First-principles data

Q: What does AM05 give for intermetallic MnFe3Al6 (Amm2, No. 38) (remark: doubtful: it includes the strain energy of another functional's geometry)?
A: The energy of mixing from Fe2Al3 and Mn2Al3 in the I4/mmm structure is 7.147 meV/atom.